First-principles data

DFT (r2SCAN) run on In₂SiO₅ (P2₁/c) finished: density ρ = 5.70 g/cm³, energy above the convex hull of competing phases = 37 meV atom⁻¹, atomisation energy per atom = 5.23 eV atom⁻¹
DFT (r2SCAN) run on C15 BiAu₂, NSP calculation finished: density ρ = 15.49 g/cm³, atomisation energy per atom = 3.02 eV atom⁻¹, D(E_F) = 0.211 per eV per atom [experimental value: BiAu2 (maldonite, Fd-3m): density = 15.46 g/cm³]
r2SCAN+U run on W₂MnBa₄LiO₁₂ (P3m1) finished: density ρ = 7.06 g/cm³, energy above the convex hull of competing phases = 12 meV atom⁻¹
r2SCAN+U run on CuSiO3 (P21/m) finished: density ρ = 4.05 g/cm³
r2SCAN+rVV10 run on YbSiBr₆ (P1) finished: density ρ = 3.96 g/cm³, energy above the convex hull of competing phases = 12 meV atom⁻¹, atomisation energy per atom = 3.39 eV atom⁻¹, D(E_F) = 0.62 per eV per atom
DFT (r2SCAN) run on ordered Sn₀.₆Ge₀.₄ (C2) finished: density ρ = 5.55 g/cm³, energy above the convex hull of competing phases = 49 meV atom⁻¹, atomisation energy per atom = 3.46 eV atom⁻¹, D(E_F) = 0.01 per eV per atom
DFT (r2SCAN) run on MnAlSi2 (Pnma) finished: density ρ = 4.35 g/cm³, energy above the convex hull of competing phases = 146 meV atom⁻¹, atomisation energy per atom = 4.13 eV atom⁻¹, D(E_F) = 0.20 per eV per atom
r2SCAN0 run on La3Sm2ErTh5O17 (R3m) finished: density ρ = 8.71 g/cm³, energy above the convex hull of competing phases = 54 meV atom⁻¹
DFT (r2SCAN) run on TaHfTh₂Sb₂ (P4̄m2) finished: density ρ = 11.39 g/cm³, energy above the convex hull of competing phases = 175 meV atom⁻¹, atomisation energy per atom = 5.78 eV atom⁻¹, D(E_F) = 0.69 per eV per atom
r2SCAN+rVV10 run on BiSc2AlTe5 (P63/mmc) finished: density ρ = 5.78 g/cm³, energy above the convex hull of competing phases = 313 meV atom⁻¹, atomisation energy per atom = 3.70 eV atom⁻¹, D(E_F) = 0.43 per eV per atom
r2SCAN+rVV10 run on Ta3Al3Bi4 (P3m1) finished: density ρ = 10.41 g/cm³, energy above the convex hull of competing phases = 106 meV atom⁻¹, atomisation energy per atom = 4.73 eV atom⁻¹, D(E_F) = 0.66 per eV per atom
r2SCAN+rVV10 run on ScMgSbO₅ (P1̄) finished: density ρ = 4.95 g/cm³, energy above the convex hull of competing phases = 49 meV atom⁻¹, atomisation energy per atom = 5.58 eV atom⁻¹
DFT (r2SCAN) run on Sn₂MgY₃ (P6̄2m) finished: density ρ = 5.30 g/cm³, energy above the convex hull of competing phases = 94 meV atom⁻¹, atomisation energy per atom = 4.09 eV atom⁻¹, D(E_F) = 0.36 per eV per atom
r2SCAN+rVV10 run on Cu₂AsF (P2₁) finished: density ρ = 5.63 g/cm³, energy above the convex hull of competing phases = 135 meV atom⁻¹, atomisation energy per atom = 3.68 eV atom⁻¹, D(E_F) = 0.26 per eV per atom
DFT-PBEsol run on Tc₂MoB₂ (C2/m) finished: density ρ = 9.67 g/cm³, energy above the convex hull of competing phases = 27 meV atom⁻¹, D(E_F) = 0.52 per eV per atom
r2SCAN+U run on WNi₂O₅ (Cc) finished: density ρ = 7.30 g/cm³, energy above the convex hull of competing phases = 90 meV atom⁻¹
r2SCAN+rVV10 run on ordered ThHf₀.₅Zr₁.₅Se₃S₃ (Pm) finished: density ρ = 5.52 g/cm³, energy above the convex hull of competing phases = 102 meV atom⁻¹, atomisation energy per atom = 5.75 eV atom⁻¹
DFT (r2SCAN) run on Mn4Ni3PdCu8 (P4/mmm) finished: density ρ = 8.65 g/cm³, energy above the convex hull of competing phases = 70 meV atom⁻¹, atomisation energy per atom = 3.99 eV atom⁻¹, D(E_F) = 0.26 per eV per atom
DFT (r2SCAN) run on NiCa₂H₆ (I4/mmm) finished: density ρ = 2.93 g/cm³, energy above the convex hull of competing phases = -25 meV atom⁻¹, atomisation energy per atom = 3.09 eV atom⁻¹, D(E_F) = 0.00 per eV per atom
r2SCAN+rVV10 run on YInHfTe5 (P21/c) finished: density ρ = 6.31 g/cm³, energy above the convex hull of competing phases = 57 meV atom⁻¹, atomisation energy per atom = 4.24 eV atom⁻¹
r2SCAN+rVV10 run on VPdCuP2 (C2/m) finished: density ρ = 6.71 g/cm³, energy above the convex hull of competing phases = 93 meV atom⁻¹, atomisation energy per atom = 4.60 eV atom⁻¹, D(E_F) = 0.46 per eV per atom
r2SCAN+U+rVV10 run on Ni₁₄O₁₃F₂ (P3̄m1) finished: density ρ = 6.59 g/cm³, energy above the convex hull of competing phases = 13 meV atom⁻¹
r2SCAN+rVV10 run on Ta₂RuO₇ (Pnma) finished: density ρ = 8.31 g/cm³, energy above the convex hull of competing phases = 46 meV atom⁻¹, atomisation energy per atom = 6.85 eV atom⁻¹
r2SCAN+rVV10 run on Al₂CS (P3̄m1) finished: density ρ = 2.64 g/cm³, energy above the convex hull of competing phases = -27 meV atom⁻¹, atomisation energy per atom = 5.30 eV atom⁻¹
r2SCAN+rVV10 run on MoYSbO₇ (C2/c) finished: density ρ = 5.42 g/cm³, energy above the convex hull of competing phases = 58 meV atom⁻¹, atomisation energy per atom = 5.71 eV atom⁻¹
DFT (r2SCAN) run on Ga₂La₂BaAs₄ (P2₁/c) finished: density ρ = 5.64 g/cm³, energy above the convex hull of competing phases = 42 meV atom⁻¹, atomisation energy per atom = 4.23 eV atom⁻¹
DFT (r2SCAN) run on Co₂MnGe₂ (P3̄m1) finished: density ρ = 7.91 g/cm³, energy above the convex hull of competing phases = 140 meV atom⁻¹, atomisation energy per atom = 4.17 eV atom⁻¹, D(E_F) = 0.50 per eV per atom
DFT (r2SCAN) run on Zn₂Ca₃S₅ (Pmn2₁) finished: density ρ = 3.13 g/cm³, energy above the convex hull of competing phases = 35 meV atom⁻¹, atomisation energy per atom = 4.22 eV atom⁻¹
DFT (r2SCAN) run on YZn2MoO6 (P-1) finished: density ρ = 5.62 g/cm³, energy above the convex hull of competing phases = 100 meV atom⁻¹, atomisation energy per atom = 5.30 eV atom⁻¹
r2SCAN+U run on Li2Mg6FeGaO8(CO3)2 (Pc) finished: density ρ = 3.09 g/cm³
DFT (r2SCAN) run on Nb6WBi (F4132) finished: density ρ = 10.62 g/cm³, energy above the convex hull of competing phases = -1 meV atom⁻¹, atomisation energy per atom = 6.14 eV atom⁻¹, D(E_F) = 0.89 per eV per atom
DFT (r2SCAN) run on AlCo₅Si₂ (Immm) finished: density ρ = 7.27 g/cm³, atomisation energy per atom = 4.92 eV atom⁻¹, D(E_F) = 0.434 per eV per atom